Calculated properties

* polar orthorhombic (Pca21) ZrO2 with La on 12.5% of the cation sites and Nb on 12.5% of the cation sites, stress-free, one quasi-random Zr24La4Nb4O64 cell: LDA (remark: not checked against measurements; the polar phase is strongly distorted) a-axis length 5.250 Å, b-axis lattice parameter 5.075 Å, lattice parameter c 5.108 Å
* ordered Hf0.5Zr0.5O2 (space group Pc, monoclinic), vacancy–hydrogen complex (Vac(Zr)–H(i)), polar orthorhombic phase, Hf and Zr in alternate (001) planes, charge -1, C1 symmetry, local vibrational mode: the 3rd highest of 3, mainly a stretch of O-O: PBEsol at r²SCAN's lattice (remark: its lab check passed, but had no case like this) harmonic vibrational frequency 861 cm-1
* cubic BAs (space group F-43m, cubic), sodium interstitial defect, charge +1, no free-carrier scattering, 1e20 defects/cm³: HSE06 (partly with r²SCAN force constants) + T-matrix and Boltzmann transport (remark: the same calculation in r2SCAN missed its lab check on dopants that give free carriers) lattice thermal conductivity (LTC) at T = 200 K 270 W/m·K, lattice thermal conductivity (LTC) at T = 400 K 152 W/m·K, lattice thermal conductivity (LTC) at T = 600 K 118 W/m·K
* one Ag atom on free-standing monolayer 1T-HfS2 with two S vacancies, one in each face and as close as they can be, where it lands: r²SCAN+rVV10 Bader effective charge of Ag, positive for electron loss -0.45 e, Hirshfeld spin moment of Ag 0.02 μB, net spin magnetization 1 μB, nearest-neighbour Ag–Hf distance 2.87 Å
* a single Cu adatom on Cu(111) with Ti in a quarter of its top layer: transition-state theory on PBEsol with r²SCAN+rVV10's prefactor (remark: not checked against measurements; the added element's arrangement is assumed) hop frequency per pathway in the easiest direction at 25 °C 69000 s⁻¹, hop frequency per pathway in the easiest direction at 100 °C 2.3e+06 s⁻¹, hop frequency per pathway in the easiest direction at 250 °C 1.3e+08 s⁻¹, hop frequency per pathway in the easiest direction at 400 °C 1.2e+09 s⁻¹
* β-Ga2O3, oxygen–oxygen complex (O(i)–O(i)), charge +2, at a 3-fold site of O, C1 symmetry, local vibrational mode: the 2nd highest of 2, shared by the defect's O and O: r2SCAN (remark: its lab check passed, but had no case like this) harmonic isotopic frequency shift on replacing ¹⁶O with ¹⁸O at both O sites of the defect -26.5 cm-1
* W substituting for Si at the Σ11 (113)[1-10] symmetric tilt grain boundary in fluorite CoSi2, one solute atom per 0.94 nm²: RPBE (remark: not checked against measurements) segregation energy at the most stable site, relative to a substitutional site in bulk CoSi2 (negative = favorable segregation) -0.22 eV
* 2×1-reconstructed clean Si(001), reaction SiH4(g) → SiH3* + H* (dissociative adsorption; SiH3 goes to the Si atom and H to the Ga atom) at the two atoms of one dimer (bare Si and bare Ga), 2.36 nm² cell: transition-state theory on HSE06-D3(BJ)//r²SCAN+rVV10 (remark: r2SCAN+rVV10 missed its lab check on barriers; a lower path may exist) log10 of the reaction rate per free site in s⁻¹ from the gas at 1 Torr and 400 °C 1.2, log10 of the reaction rate per free site in s⁻¹ from the gas at 1 Torr and 600 °C 1.8, log10 of the reaction rate per free site in s⁻¹ from the gas at 1 Torr and 800 °C 2.1, log10 of the reaction rate per free site in s⁻¹ from the gas at 1 Torr and 1000 °C 2.4, log10(k/s⁻¹) from the adsorbed state at 400 °C 6.8, log10(k/s⁻¹) from the adsorbed state at 600 °C 8.1
* lone bismuth (Bi) atom on free-standing monolayer h-BN with a six-atom vacancy (one ring) singly H-terminated at each of 6 rim atoms, where it lands: r²SCAN+rVV10 Bader effective charge of Bi, positive for electron loss 0.05 e, Hirshfeld spin moment of Bi 2.76 μB, net spin magnetization 3 μB, nearest-neighbour Bi–H distance 3.48 Å, nearest-neighbour Bi–N distance 4.12 Å, nearest-neighbour Bi–B distance 4.13 Å
* Si–N bond cleavage by aqueous HF2⁻ in the silicon nitride cluster model Si(NH2)2(OH)-N(SiH3)2, 3 further explicit waters, etchant at 1 mol/L, associative path: ωB97M-V/SMD//B3LYP-D4 (remark: this method missed its lab check) electronic complexation energy (reactant complex minus separated reactants) -57.7 kJ mol⁻¹, ΔE‡_el (separated reactants → TS1, Si-F bond formation) -36.4 kJ mol⁻¹, electronic energy change from the separated reactants to the first intermediate (adduct) -95.9 kJ mol⁻¹, TS2 electronic energy (2 × H transfer, vs. free reactants) -31.6 kJ mol⁻¹, electronic energy change on forming the second intermediate (an adduct) from the isolated reactants -36.0 kJ mol⁻¹, electronic energy of the hydrogen-transfer transition state (TS3) referenced to the infinitely separated reactants -20.9 kJ mol⁻¹
* aqueous cleavage of the Zn-O bond of Zn(OH)(H2O)2-OZn(OH)(H2O)2 (a cluster model of an oxide of In, Ga, Zn or Sn, such as IGZO or ITO) by water (helped by NH3), 3 further explicit waters, etchant at 1 mol/L, hydrolysis: PBE0-D3(BJ)/SMD//B3LYP-D4 (remark: this method missed its lab check; includes the metal's uptake of water; the metal may hold too few waters; forms with a further bridge, which can be much lower, were left out) Gibbs free energy of the reactant complex relative to the separated reactants at 25 °C -23.7 kJ mol⁻¹, ΔG_TS relative to the free reactants for Zn–O bond scission at 25 °C 21.4 kJ mol⁻¹, ΔG of the product complex vs. separated reactants (25 °C) -6.8 kJ mol⁻¹
* rock-salt MgO with 2 Ba for Mg in 16 formula units, one quasi-random cell, stress-free, space group Fmm2, pseudocubic axes a ≤ b ≤ c, single domain at 0 K and fixed strain: PBEsol (remark: not checked against measurements; the rock-salt cell is partly reconstructed; r2SCAN+rVV10 misses the rise in permittivity seen in real (Be,Mg)O films) c-axis relative permittivity between −1 and +1 MV/cm 13.3, induced polarization at 1 MV/cm in the stiffer direction along the c axis 1.08 μC/cm², volumetric energy density stored at a c-axis bias of 1 MV/cm of the stiffer polarity 0.53 J/cm³, field-induced polarization at 1 MV/cm along c (softer field polarity) 1.11 μC/cm², W_st at 1 MV/cm (field along the softer of ±c) 0.56 J/cm³
* 1L MoS2, oxygen-for-sulfur substitution, 0.7 atoms/nm², 1.40 nm² cell: r²SCAN+rVV10 avg. Bader partial charge, added O on 3 Mo -1.05 e, d_O-Mo (avg.), added O bound to 3 Mo 2.082 Å
* gaseous Si2⁺, quartet, cation of: disilicon: ωB97X-D3(BJ) Si–Si interatomic distance 2.242 Å
* the reaction SiCl* → Cl* + Si* on Sc/Si-terminated ScSi(010) (axes c < a < b): RPBE//rev-vdW-DF2 (remark: a bond is so stretched that an adsorbate may be little more than its pieces; the top lies below the separated reactants or products) activation energy from the adsorbed reactant -0.04 eV
* the aqueous oxidation of the Si-Si bond of Si(OSiH3)2(SiH3)-SiH3 (a cluster model of silicon under its native oxide) by H2O2, 3 further explicit waters, etchant at 1 mol/L, multistep oxidation: ωB97M-V/SMD//B3LYP-D4 (remark: this method missed its lab check; in ωB97M-V/SMD it lies below a neighboring minimum, so is no barrier from that side) Gibbs free energy of the first transition state (Si-O bond formation and H transfer) relative to the separated reactants at 25 °C 66.7 kJ mol⁻¹
* AlN (space group P63mc, hexagonal), ordered alloy with Y on 1 of 2 Al sites, wurtzite structure, neutral AlYN2 cell of symmetry P3m1, Y fills whole (0001) planes, in tension along [0001], other stresses relaxed: r2SCAN true axial stress σ_t under 15% tensile strain 25.1 GPa, true axial stress σ_t under 17.5% tensile strain 26.3 GPa, true axial stress σ_t under 20% tensile strain 26.0 GPa, true axial stress σ_t under 22.5% tensile strain 23.9 GPa
* bare RuAl (110) substrate, Br atom (bonded to Si; one of 2 alike) of intact adsorbed SiBr4, coverage 1.00 per nm²: PBEsol ΔSCF on r²SCAN+rVV10 geometries (remark: not checked against measurements; at best metastable, as a reacted form is lower; a charge-transfer final state, so the main line may lie higher) Br 3d5/2 binding energy shift relative to Br bonded to Si in gas-phase SiBr4 (work function of the adsorbate-free surface added) -1.48 eV
* polar Pca2₁ HfO2 with cation-site fractions of 6.25% Ca and 6.25% Mo, stress-free, one quasi-random Hf28Ca2Mo2O64 cell: PBEsol one third of the trace of the static dielectric tensor at fixed strain 25.0, static relative permittivity ε_r along the long axis a at constant strain 21.9, ε_22^S (static) 27.5, static dielectric constant along the polar c axis at fixed strain 25.6
* NH2 adlayer on the Si-terminated Mo3Si (110) facet, 1.35 nm² cell: r²SCAN+rVV10//rev-vdW-DF2 (remark: not checked against measurements; the surface itself rearranges; at best metastable in rev-vdW-DF2; a forced packing, past saturation) integral formation energy per adsorbate at 17.7 nm⁻², NH3(g)/H2(g) references 0.28 eV
* reaction W(N(CH3)2)* + O* → W(CH3NCH2)* + OH* on W(110): optB88-vdW//rev-vdW-DF2 (remark: the same calculation in rev-vdW-DF2 missed its lab check) ΔE‡ from the separately adsorbed reactants 1.81 eV
* a free-standing (101) film of 6 cation layers cut from tetragonal (P42/nmc) Hf0.5Zr0.5O2, indexed on a 3.6 × 3.6 × 5.2 Å cell, Hf and Zr in alternate planes, bare, doped with 1 Ti for Hf per 45 Å² cell, dopants in the second cation layer: PBEsol on r²SCAN+rVV10 geometries (remark: not checked against measurements) solution energy relative to rutile TiO2 and monoclinic HfO2 0.046 eV per Ti, change in E_vac(dopant side) − E_vac(far side) due to doping 0.05 eV
* OH-terminated α-cristobalite SiO2(101) (4.9 single silanols/nm²), etch step (*O)2Si(OH)2 + H2O(g) + H2O(g) → (*O)Si(OH)3 + *OH + H2O(g) (H2O breaking the Si-O back bond, with a second H2O as the proton's relay; once the site has reacted with 1 H2O), 1.63 nm² cell: transition-state theory on rev-vdW-DF2//r²SCAN+rVV10 (remark: r2SCAN+rVV10 missed its lab check on barriers; a higher saddle may lie on the way) log10(k/s⁻¹) from the adsorbed state at 25 °C -8.0, log10(k/s⁻¹) from the adsorbed state at 250 °C 0.5, log10(k/s⁻¹) from the adsorbed state at 600 °C 4.9
* amorphous InGaZnO_x (In/Ga/Zn molar ratio 1/4/1), O atom (neighbours Ga at 1.87 Å (which has 4 O), Ga at 1.87 Å (3 O), Ga at 2.13 Å (5 O), In at 2.56 Å (6 O); 2.9 Å from the defect) at an O vacancy (charge +1; the missing O was bonded to 3 Ga and 1 Zn; nearest metals Ga at 1.7 Å, Ga at 2.0 Å, Ga at 2.4 Å, Zn at 2.6 Å and Ga at 3.6 Å): LAK on r²SCAN geometries (remark: a learned potential made the glass; this form is never the stable one in HSE06) l = 0 component of the spin population in the atom's PAW augmentation sphere 0.004 electrons, p-projected spin density integrated over the atomic PAW sphere 0.056 electrons